Simulation summary

Task: estimate the HSE06 on r²SCAN geometries result for an added Pd atom in a-HfO₂ (charge 0, mean over cells) (remark: not checked against measurements; a learned potential made the glass; may be too low, as a lower state was found).
Answer: diffusion barrier for 10 Å of travel starting at the global-minimum site 2.34 eV

Task: estimate the DD-PBE0 on r²SCAN geometries result for a single Rh atom inserted into an amorphous SiN:H network with 20 at.% H (charge 0, mean over cells) (remark: not checked against measurements; the glass is a bond-switching model; a lower path may be missing; the guest binds to a flaw of the glass in some cells).
Answer: diffusion barrier for 10 Å of travel starting at the global-minimum site 2.07 eV